Computed values

formula & case & method & remark & result \\
\hline
amorphous gallium-zinc oxide (1:2 Ga:Zn) & Zn atom (bonded to 4 O; to 5 O without the defect; 3.85 Å from the defect) at an O vacancy (charge 0; the missing O was bonded to 2 Ga and 1 Zn; nearest metals Ga at 1.6 Å, Ga at 1.6 Å, Zn at 2.9 Å, Zn at 3.4 Å and Zn at 3.4 Å) & r2SCAN & such values missed their lab check; a learned potential made the glass; includes a lasting rearrangement of the glass & ⁶⁷Zn C_Q -24.4 MHz; electric field gradient asymmetry parameter 0.87 \\
amorphous InGaZnO4 of low density (5.53 g/cm³) & Zn atom (bonded to 4 O at 1.86 to 2.18 Å), defect-free, quenched sample 2 & r2SCAN with semicore states & such values missed their lab check; a learned potential made the glass & ⁶⁷Zn C_Q -38.6 MHz \\
amorphous In-Ga-Zn oxide (In:Ga:Zn = 1:3:2) & Zn atom (bonded to 4 O at 1.89 to 2.08 Å), defect-free, quenched sample 2 & LAK on r2SCAN geometries & such values missed their lab check; a learned potential made the glass & ⁶⁷Zn C_Q 16.0 MHz \\
amorphous indium-zinc oxide (1:1 In:Zn) & Zn atom (bonded to 5 O at 1.97 to 2.26 Å), defect-free quenched configuration #4 & r2SCAN with semicore states & such values missed their lab check; a learned potential made the glass & ⁶⁷Zn C_Q 29.5 MHz \\
amorphous oxide with a metal composition of In:Ga:Zn = 4:2:3 & Zn atom (bonded to 4 O at 1.93 to 2.11 Å), defect-free quenched configuration #4 & r2SCAN with semicore states & such values missed their lab check; a learned potential made the glass & ⁶⁷Zn C_Q 16.0 MHz \\
amorphous oxide with a metal composition of In:Ga:Zn = 1:1:2 & Zn atom (with a share of the trapped electrons; neighbours O at 1.95, 2.05 and 2.16 Å; nearest metal Ga at 2.39 Å; 3.61 Å from the defect) at an O vacancy holding one H (charge -1; as H on metal; the missing O was bonded to 1 Ga and 2 Zn; nearest metals Zn at 1.6 Å, Zn at 1.9 Å, Ga at 2.0 Å, Zn at 2.9 Å and Ga at 3.3 Å) & HSE06 on r2SCAN geometries & such values missed their lab check; a learned potential made the glass; it may ionize in a larger cell; metals trap two of the electrons, and in HSE06 such forms are almost never as stable as charge +1 & ⁶⁷Zn C_Q 25.7 MHz; electric field gradient asymmetry parameter 0.86 \\
amorphous In-Ga-Zn oxide (In:Ga:Zn = 1:3:6) & Zn atom (bonded to 4 O at 1.92 to 2.02 Å), defect-free, quenched sample 2 & LAK on r2SCAN geometries & such values missed their lab check; a learned potential made the glass; the sign means little, as η is near 1 & ⁶⁷Zn C_Q -17.0 MHz \\
amorphous indium-zinc oxide (1:5 In:Zn) & Zn atom (neighbours O at 1.97, 2.11, 2.21 and 2.41 Å; H at 1.62 Å; nearest metal Zn at 2.70 Å; 1.62 Å from the defect) at interstitial H (charge -1; as H on metal; nearest metals Zn at 1.6 Å, In at 2.1 Å, Zn at 2.6 Å, Zn at 3.2 Å and Zn at 3.2 Å) & HSE06 on r2SCAN geometries & such values missed their lab check; a learned potential made the glass; usually not the lowest form at this charge & ⁶⁷Zn C_Q -31.4 MHz; electric field gradient asymmetry parameter 0.10 \\
amorphous gallium-zinc oxide (1:5 Ga:Zn) & Zn atom (bonded to 4 O; 3.45 Å from the defect) at an O vacancy holding two H (charge 0; as two H on metals; the missing O was bonded to 4 Zn; nearest metals Zn at 1.7 Å, Zn at 1.8 Å, Zn at 2.8 Å, Zn at 2.9 Å and Zn at 3.7 Å) & LAK on r2SCAN geometries & such values missed their lab check; a learned potential made the glass; the sign means little, as η is near 1 & ⁶⁷Zn C_Q -6.8 MHz \\
amorphous oxide with a metal composition of In:Ga:Zn = 3:1:1 & Zn atom (bonded to 4 O; 3.91 Å from the defect) at an O vacancy (charge 0; the missing O was bonded to 2 In and 1 Zn; nearest metals In at 2.0 Å, Zn at 2.1 Å, In at 2.6 Å, In at 2.7 Å and Ga at 3.4 Å) & HSE06 on r2SCAN geometries & such values missed their lab check; a learned potential made the glass; it may ionize in a larger cell & ⁶⁷Zn C_Q 16.5 MHz \\
amorphous oxide with a metal composition of In:Ga:Zn = 2:1:3 & Zn atom (bonded to 4 O; 3.58 Å from the defect) at an O vacancy holding one H (charge -1; as H on metal; the missing O was bonded to 1 In and 2 Zn; nearest metals Zn at 1.9 Å, Zn at 2.2 Å, In at 2.4 Å, In at 2.8 Å and Zn at 3.1 Å) & HSE06 on r2SCAN geometries & such values missed their lab check; a learned potential made the glass; it may ionize in a larger cell; metals trap two of the electrons, and in HSE06 such forms are almost never as stable as charge +1 & ⁶⁷Zn C_Q -25.7 MHz \\
amorphous In-Zn oxide (In:Zn = 1:3) & Zn atom (bonded to 5 O at 1.96 to 2.45 Å), defect-free, quenched sample 2 & HSE06 on r2SCAN geometries & such values missed their lab check; a learned potential made the glass & ⁶⁷Zn C_Q 18.1 MHz \\
amorphous oxide with a metal composition of In:Ga:Zn = 1:1:4 & Zn atom (bonded to 4 O at 1.93 to 2.03 Å), defect-free quenched configuration #4 & r2SCAN & such values missed their lab check; a learned potential made the glass & ⁶⁷Zn C_Q -13.1 MHz; electric field gradient asymmetry parameter 0.82 \\
amorphous In-Ga-Zn oxide (In:Ga:Zn = 2:1:2) & Zn atom (bonded to 4 O at 1.92 to 2.05 Å), defect-free, quenched sample 4 & HSE06 on r2SCAN geometries & such values missed their lab check; a learned potential made the glass & ⁶⁷Zn C_Q -14.5 MHz \\
amorphous gallium-zinc oxide (2:1 Ga:Zn) & Zn atom (bonded to 4 O; 2.39 Å from the defect) at an O vacancy holding two H (charge +2; as one H on metal and a hydroxyl; the missing O was bonded to 3 Ga; nearest metals Ga at 1.6 Å, Ga at 2.0 Å, Ga at 2.3 Å, Zn at 3.1 Å and Ga at 3.2 Å) & LAK on r2SCAN geometries & such values missed their lab check; a learned potential made the glass & ⁶⁷Zn C_Q -24.8 MHz \\
amorphous oxide with a metal composition of In:Ga:Zn = 2:1:1 & Zn atom (bonded to 4 O; 2.15 Å from the defect) at an O vacancy holding one H (charge -1; as H on metal; the missing O was bonded to 1 Ga and 2 Zn; nearest metals Zn at 1.6 Å, Ga at 1.6 Å, Zn at 2.2 Å, Zn at 2.6 Å and In at 3.3 Å) & LAK on r2SCAN geometries & such values missed their lab check; a learned potential made the glass; the structure isn't a minimum in HSE06; it may ionize in a larger cell; metals trap two of the electrons, and in HSE06 such forms are almost never as stable as charge +1 & ⁶⁷Zn C_Q -27.8 MHz \\
amorphous indium-zinc oxide (2:1 In:Zn) & Zn atom (bonded to 4 O at 1.95 to 2.00 Å), defect-free quenched configuration #2 & HSE06 on r2SCAN geometries & such values missed their lab check; a learned potential made the glass & ⁶⁷Zn C_Q -18.8 MHz \\
amorphous oxide with a metal composition of In:Ga:Zn = 2:2:1 & Zn atom (bonded to 4 O; 3.17 Å from the defect) at interstitial H (charge -1; as H on metal; nearest metals Ga at 1.7 Å, Zn at 1.8 Å, Zn at 2.7 Å, Ga at 3.0 Å and Ga at 3.1 Å) & HSE06 on r2SCAN geometries & such values missed their lab check; a learned potential made the glass; usually not the lowest form at this charge & ⁶⁷Zn C_Q -20.1 MHz \\
amorphous In-Ga-Zn oxide (In:Ga:Zn = 4:1:1) & Zn atom (bonded to 5 O; to 4 O without the defect; 3.39 Å from the defect) at an O vacancy (charge +2; the missing O was bonded to 3 In and 1 Zn; nearest metals In at 2.4 Å, In at 2.6 Å, Zn at 2.6 Å, In at 2.7 Å and In at 3.3 Å) & HSE06 on r2SCAN geometries & such values missed their lab check; a learned potential made the glass & ⁶⁷Zn C_Q -18.3 MHz \\
amorphous oxide with a metal composition of In:Ga:Zn = 5:1:6 & Zn atom (neighbours O at 2.00, 2.00, 2.02, 2.05 and 2.44 Å; nearest metal Zn at 2.90 Å; 2.25 Å from the defect) at an O vacancy (charge +2; the missing O was bonded to 2 In and 2 Zn; nearest metals Zn at 2.3 Å, In at 2.4 Å, Zn at 2.5 Å, In at 2.6 Å and Zn at 3.0 Å) & r2SCAN & such values missed their lab check; a learned potential made the glass; the sign means little, as η is near 1 & ⁶⁷Zn C_Q -16.6 MHz; electric field gradient asymmetry parameter 0.91 \\
amorphous oxide with a metal composition of In:Ga:Zn = 1:2:1 & Zn atom (bonded to 4 O; 3.37 Å from the defect) at an O vacancy holding one H (charge +1; as H on metal; the missing O was bonded to 3 Ga; nearest metals Ga at 1.7 Å, Ga at 2.7 Å, Zn at 3.2 Å, Ga at 3.3 Å and Zn at 3.5 Å) & LAK on r2SCAN geometries & such values missed their lab check; a learned potential made the glass & ⁶⁷Zn C_Q -26.7 MHz \\
amorphous indium-zinc oxide (1:2 In:Zn) & Zn atom (bonded to 5 O; 3.62 Å from the defect) at an O vacancy holding two H (charge 0; as two H on metals; the missing O was bonded to 2 In and 2 Zn; nearest metals Zn at 1.9 Å, In at 2.1 Å, In at 2.2 Å, Zn at 3.0 Å and Zn at 3.3 Å) & HSE06 on r2SCAN geometries & such values missed their lab check; a learned potential made the glass & ⁶⁷Zn C_Q 21.6 MHz \\
amorphous Ga-Zn oxide (Ga:Zn = 1:1) & Zn atom (bonded to 5 O; 3.31 Å from the defect) at an O vacancy holding two H (charge 0; as two H on metals; the missing O was bonded to 2 Ga and 2 Zn; nearest metals Ga at 1.9 Å, Zn at 2.3 Å, Zn at 2.7 Å, Zn at 3.0 Å and Ga at 3.0 Å) & LAK on r2SCAN geometries & such values missed their lab check; a learned potential made the glass & ⁶⁷Zn C_Q -13.8 MHz \\
amorphous In-Ga-Zn oxide (In:Ga:Zn = 10:1:1) & Zn atom (bonded to 4 O; 3.92 Å from the defect) at interstitial H (charge -1; as H on metal; nearest metals In at 1.8 Å, In at 2.1 Å, Ga at 2.9 Å, In at 3.6 Å and In at 3.7 Å) & HSE06 on r2SCAN geometries & such values missed their lab check; a learned potential made the glass; usually not the lowest form at this charge & ⁶⁷Zn C_Q -19.1 MHz \\